Simulation summary

r²SCAN + T-matrix and Boltzmann transport gives the point defect La_Si in β-Si3N4 in P6_3/m, no. 176 (charge state -1, off-site La (interstitial–vacancy-like), free-carrier scattering neglected, directionally averaged) (remark: this method missed its lab check on dopants that give free carriers; the defect's scattering is probably a little low; this method makes the pure crystal's conductivity far too high) a 300 K lattice thermal conductivity at a defect density of 1E17 cm-3 of 204 W/m-K, a lattice thermal conductivity (LTC) with 1 × 10^18 defects/cm^3 at room temperature of 194 W/m-K, a lattice thermal conductivity κl (300 K, 1e19 defects/cm³) of 143 W/m-K and a lattice thermal conductivity at room temperature for a defect concentration of 1 × 10²⁰ cm⁻³ of 55.2 W/m-K. PBEsol (partly with r²SCAN force constants) + T-matrix and Boltzmann transport predicts that the point defect Ge_As in InAs (1E20 defects/cc, defect charge -1, free-carrier scattering off) (remark: the same calculation in r2SCAN missed its lab check on dopants that give free carriers; the defect's scattering is probably a little low; the change in the bonds probably reaches beyond the atoms calculated; the host's gap nearly or wholly closes in this functional) has a lattice thermal conductivity κL at room temperature including only the force-constant perturbation of the defect of 18.3 W/m-K. PBEsol (partly with r²SCAN force constants) + T-matrix and Boltzmann transport gives the point defect Sr_In in c-In2O3 (In position of site symmetry S6, defect charge -1, electron-phonon scattering not included) (remark: the same calculation in r2SCAN missed its lab check on dopants that give free carriers; the defect's scattering is probably a little low) a 300 K lattice thermal conductivity at a defect density of 1E17 cm-3 of 12.8 W/m-K, a lattice thermal conductivity (LTC) with 1 × 10^18 defects/cm^3 at room temperature of 12.8 W/m-K, a lattice thermal conductivity κl (300 K, 1e19 defects/cm³) of 12.6 W/m-K, a lattice thermal conductivity at room temperature for a defect concentration of 1 × 10²⁰ cm⁻³ of 11.6 W/m-K and a kL (300 K, defect conc. 1e21 cm⁻³) of 8.67 W/m-K. PBEsol (partly with r²SCAN force constants) + T-matrix and Boltzmann transport gives N on O's site in beta-Ga2O3 in C2/m (threefold (two tetrahedral Ga neighbors) O site, neutral, 1 unpaired electron, 1e20 defects/cm³, axes b < c < a) (remark: the same calculation in r2SCAN missed its lab check; leaves out scattering by the defect's spin or reorientation) a κph (∥ a, 300 K) of 12.5 W/m-K, a κph (∥ b, T = 300 K) of 20.8 W/m-K and a κ_lat normal to the ab plane at room temperature of 16.2 W/m-K. PBEsol (partly with r²SCAN force constants) + T-matrix and Boltzmann transport predicts that the point defect Ga_In in InN (charge state 0, 1×10²⁰ defects per cm³) (remark: the same calculation in r2SCAN missed its lab check; the host's gap nearly or wholly closes in this functional) has a κ_lat perpendicular to c at room temperature of 71.6 W/m-K and a phonon thermal conductivity parallel to the c-axis at room temperature of 75.4 W/m-K. HSE06 (partly with r²SCAN force constants) + T-matrix and Boltzmann transport predicts that a vacancy on O's site in ZnInGaO4 in R3m (ordered model, (1 Ga + 3 In)-coordinated O site, neutral, averaged over directions) (remark: the same calculation in r2SCAN missed its lab check; the real, disordered material conducts heat much less well; a lower structure may have been missed; this charge state may not be the stable one) has a 300 K lattice thermal conductivity at a defect density of 1E17 cm-3 of 25.4 W/m-K, a lattice thermal conductivity (LTC) with 1 × 10^18 defects/cm^3 at room temperature of 25.2 W/m-K, a lattice thermal conductivity κl (300 K, 1e19 defects/cm³) of 23.9 W/m-K, a lattice thermal conductivity at room temperature for a defect concentration of 1 × 10²⁰ cm⁻³ of 18.4 W/m-K and a kL (300 K, defect conc. 1e21 cm⁻³) of 9.80 W/m-K. PBEsol (partly with r²SCAN force constants) + T-matrix and Boltzmann transport gives the point defect In_Al in alpha-Al2O3 (1×10²⁰ cm⁻³ defects in the -2 charge state, In displaced from the lattice site on relaxation, without phonon–carrier scattering) (remark: the same calculation in r2SCAN missed its lab check on dopants that give free carriers; the defect's scattering is probably a little low; may not be converged in the phonon mesh) a κ_lat perpendicular to c at room temperature of 23.6 W/m-K and a phonon thermal conductivity parallel to the c-axis at room temperature of 23.8 W/m-K. PBEsol (partly with r²SCAN force constants) + T-matrix and Boltzmann transport gives the point defect Na_C in C in Fd-3m, no. 227 (uncharged, 3 unpaired e⁻) (remark: the same calculation in r2SCAN missed its lab check; leaves out scattering by the defect's spin or reorientation; from a small supercell, whose images affect the defect strongly; rough, as a distortion around the defect is nearly unstable) a 300 K lattice thermal conductivity at a defect density of 1E17 cm-3 of 2300 W/m-K, a lattice thermal conductivity (LTC) with 1 × 10^18 defects/cm^3 at room temperature of 2180 W/m-K, a lattice thermal conductivity κl (300 K, 1e19 defects/cm³) of 1540 W/m-K and a lattice thermal conductivity at room temperature for a defect concentration of 1 × 10²⁰ cm⁻³ of 529 W/m-K. HSE06 (partly with r²SCAN force constants) + T-matrix and Boltzmann transport gives N on O's site in rutile SnO2 in P42/mnm (charge -1, no free-carrier scattering, averaged over directions) (remark: the same calculation in r2SCAN missed its lab check on dopants that give free carriers; the defect's scattering is probably a little low) a 300 K lattice thermal conductivity at a defect density of 1E17 cm-3 of 47.7 W/m-K, a lattice thermal conductivity (LTC) with 1 × 10^18 defects/cm^3 at room temperature of 47.7 W/m-K, a lattice thermal conductivity κl (300 K, 1e19 defects/cm³) of 47.4 W/m-K, a lattice thermal conductivity at room temperature for a defect concentration of 1 × 10²⁰ cm⁻³ of 45.2 W/m-K and a kL (300 K, defect conc. 1e21 cm⁻³) of 34.1 W/m-K. PBEsol (partly with r²SCAN force constants) + T-matrix and Boltzmann transport predicts that the point defect I_C in 4H-SiC (4H phase, defect on the C h site, charge state +3, without free-carrier scattering, orientationally averaged) (remark: the same calculation in r2SCAN missed its lab check on dopants that give free carriers; the defect's scattering is probably a little low; from a small supercell, whose images affect the defect strongly) has a 300 K lattice thermal conductivity at a defect density of 1E17 cm-3 of 418 W/m-K, a lattice thermal conductivity (LTC) with 1 × 10^18 defects/cm^3 at room temperature of 381 W/m-K, a lattice thermal conductivity κl (300 K, 1e19 defects/cm³) of 282 W/m-K and a lattice thermal conductivity at room temperature for a defect concentration of 1 × 10²⁰ cm⁻³ of 130 W/m-K. HSE06 (partly with r²SCAN force constants) + T-matrix and Boltzmann transport gives V_O in tetragonal GeO2 (charge state +2, free-carrier scattering neglected, defect concentration 1 × 10²⁰ cm⁻³, directionally averaged) (remark: the same calculation in r2SCAN missed its lab check on dopants that give free carriers; the defect's scattering is probably a little low; a lower structure may have been missed; this charge state may not be the stable one) a lattice contribution to thermal conductivity at room temperature including boundary scattering with Lb = 20 nm of 13.1 W/m-K, a lattice contribution to thermal conductivity at room temperature including boundary scattering with Lb = 100 nm of 22.0 W/m-K and a lattice contribution to thermal conductivity at room temperature including boundary scattering with Lb = 1000 nm of 32.8 W/m-K. PBEsol (partly with r²SCAN force constants) + T-matrix and Boltzmann transport gives the point defect C_O in MgO (uncharged, 2 unpaired e⁻) (remark: the same calculation in r2SCAN missed its lab check; leaves out scattering by the defect's spin or reorientation; the change in the bonds probably reaches beyond the atoms calculated) a 300 K lattice thermal conductivity at a defect density of 1E17 cm-3 of 54.2 W/m-K, a lattice thermal conductivity (LTC) with 1 × 10^18 defects/cm^3 at room temperature of 54.1 W/m-K, a lattice thermal conductivity κl (300 K, 1e19 defects/cm³) of 52.8 W/m-K, a lattice thermal conductivity at room temperature for a defect concentration of 1 × 10²⁰ cm⁻³ of 44.2 W/m-K and a kL (300 K, defect conc. 1e21 cm⁻³) of 23.3 W/m-K. HSE06 (partly with r²SCAN force constants) + T-matrix and Boltzmann transport predicts that the point defect In_Al in AlAs (charge state 0, 1×10²⁰ defects per cm³) (remark: the same calculation in r2SCAN missed its lab check) has a lattice thermal conductivity κL at room temperature in the mass-only approximation for defect scattering of 42.8 W/m-K and a lattice thermal conductivity κL at room temperature including only the force-constant perturbation of the defect of 77.0 W/m-K. HSE06 (partly with r²SCAN force constants) + T-matrix and Boltzmann transport predicts that the point defect Cl_N in GaN (1E20 defects/cc, defect charge +2, free-carrier scattering off) (remark: the same calculation in r2SCAN missed its lab check on dopants that give free carriers; the defect's scattering is probably a little low) has a κ_lat perpendicular to c at room temperature of 125 W/m-K and a phonon thermal conductivity parallel to the c-axis at room temperature of 119 W/m-K. PBEsol (partly with r²SCAN force constants) + T-matrix and Boltzmann transport gives the point defect P_i in AlN (charge state -1, free-carrier scattering neglected, defect concentration 1 × 10²⁰ cm⁻³, directionally averaged) (remark: the same calculation in r2SCAN missed its lab check on dopants that give free carriers; the defect's scattering is probably a little low) a lattice contribution to thermal conductivity at room temperature including boundary scattering with Lb = 20 nm of 23.6 W/m-K, a lattice contribution to thermal conductivity at room temperature including boundary scattering with Lb = 100 nm of 41.5 W/m-K and a lattice contribution to thermal conductivity at room temperature including boundary scattering with Lb = 1000 nm of 56.7 W/m-K. PBEsol (partly with r²SCAN force constants) + T-matrix and Boltzmann transport gives a Br-on-As substitution in gallium monoarsenide (+2 charge state, excluding phonon scattering by free carriers) (remark: the same calculation in r2SCAN missed its lab check on dopants that give free carriers; the defect's scattering is probably a little low) a 300 K lattice thermal conductivity at a defect density of 1E17 cm-3 of 35.9 W/m-K, a lattice thermal conductivity (LTC) with 1 × 10^18 defects/cm^3 at room temperature of 35.6 W/m-K, a lattice thermal conductivity κl (300 K, 1e19 defects/cm³) of 32.9 W/m-K, a lattice thermal conductivity at room temperature for a defect concentration of 1 × 10²⁰ cm⁻³ of 21.9 W/m-K and a kL (300 K, defect conc. 1e21 cm⁻³) of 9.06 W/m-K. PBEsol (partly with r²SCAN force constants) + T-matrix and Boltzmann transport predicts that Cr on Si's site in zinc-blende GeSi in F-43m (ordered model, neutral, 2 unpaired electrons, 1e20 defects/cm³) (remark: the same calculation in r2SCAN missed its lab check; leaves out scattering by the defect's spin or reorientation; from a small supercell, whose images affect the defect strongly; the real, disordered material conducts heat much less well) has a lattice thermal conductivity κL at room temperature in the mass-only approximation for defect scattering of 96.9 W/m-K and a lattice thermal conductivity κL at room temperature including only the force-constant perturbation of the defect of 47.1 W/m-K. PBEsol (partly with r²SCAN force constants) + T-matrix and Boltzmann transport predicts that the point defect Pt_i in Si (charge state 0, 1×10²⁰ defects per cm³) (remark: the same calculation in r2SCAN missed its lab check; from a small supercell, whose images affect the defect strongly; rough, as an atom is too loosely held to be harmonic; rough, as it relaxed to another structure than r2SCAN's; that move may be an artifact of one k-point; rough, as its distortion may be an artifact of one k-point) has a LTC at room temperature with the defect modelled as massless and altering only the interatomic force constants of 84.4 W/m-K. PBEsol (partly with r²SCAN force constants) + T-matrix and Boltzmann transport gives the point defect Hf_Ga in GaP (1E20 defects/cc, defect charge +1, free-carrier scattering off) (remark: the same calculation in r2SCAN missed its lab check on dopants that give free carriers; from a small supercell, whose images affect the defect strongly) a lattice thermal conductivity κL at room temperature in the mass-only approximation for defect scattering of 36.4 W/m-K. HSE06 (partly with r²SCAN force constants) + T-matrix and Boltzmann transport gives the point defect C_B in zinc-blende BP (neutral charge state, 1 unpaired electron, defect concentration 1 × 10²⁰ cm⁻³) (remark: the same calculation in r2SCAN missed its lab check; leaves out scattering by the defect's spin or reorientation; from a small supercell, whose images affect the defect strongly) a lattice contribution to thermal conductivity at room temperature including boundary scattering with Lb = 20 nm of 34.0 W/m-K, a lattice contribution to thermal conductivity at room temperature including boundary scattering with Lb = 100 nm of 103 W/m-K and a lattice contribution to thermal conductivity at room temperature including boundary scattering with Lb = 1000 nm of 261 W/m-K. r²SCAN + T-matrix and Boltzmann transport predicts that Ge on P's site in zinc-blende AlP in F-43m (charge -1, no free-carrier scattering) (remark: this method missed its lab check on dopants that give free carriers; the defect's scattering is probably a little low) has a 300 K lattice thermal conductivity at a defect density of 1E17 cm-3 of 106 W/m-K, a lattice thermal conductivity (LTC) with 1 × 10^18 defects/cm^3 at room temperature of 104 W/m-K, a lattice thermal conductivity κl (300 K, 1e19 defects/cm³) of 93.6 W/m-K, a lattice thermal conductivity at room temperature for a defect concentration of 1 × 10²⁰ cm⁻³ of 57.9 W/m-K and a kL (300 K, defect conc. 1e21 cm⁻³) of 23.3 W/m-K. PBEsol (partly with r²SCAN force constants) + T-matrix and Boltzmann transport predicts that the point defect P_B in cubic BN (1E20 defects/cc, defect charge +2, free-carrier scattering off) (remark: the same calculation in r2SCAN missed its lab check on dopants that give free carriers; the defect's scattering is probably a little low) has a lattice contribution to thermal conductivity at room temperature including boundary scattering with Lb = 20 nm of 59.5 W/m-K, a lattice contribution to thermal conductivity at room temperature including boundary scattering with Lb = 100 nm of 155 W/m-K and a lattice contribution to thermal conductivity at room temperature including boundary scattering with Lb = 1000 nm of 317 W/m-K. r²SCAN + T-matrix and Boltzmann transport gives the point defect P_O in ZnO (charge state 0, 1 unpaired electron, defect density 1e20 cm⁻³, isotropic average) (remark: this method missed its lab check; leaves out scattering by the defect's spin or reorientation; the change in the bonds probably reaches beyond the atoms calculated) a lattice thermal conductivity κL at room temperature in the mass-only approximation for defect scattering of 47.6 W/m-K and a lattice thermal conductivity κL at room temperature including only the force-constant perturbation of the defect of 29.1 W/m-K. PBEsol (partly with r²SCAN force constants) + T-matrix and Boltzmann transport predicts that the point defect O_As in cubic BAs in F-43m, no. 216 (charge state -1, 2 unpaired electrons, off-center O, free-carrier scattering neglected, defect concentration 1 × 10²⁰ cm⁻³) (remark: the same calculation in r2SCAN missed its lab check on dopants that give free carriers; leaves out scattering by the defect's spin or reorientation; from a small supercell, whose images affect the defect strongly) has a lattice thermal conductivity κL at room temperature in the mass-only approximation for defect scattering of 228 W/m-K and a lattice thermal conductivity κL at room temperature including only the force-constant perturbation of the defect of 107 W/m-K.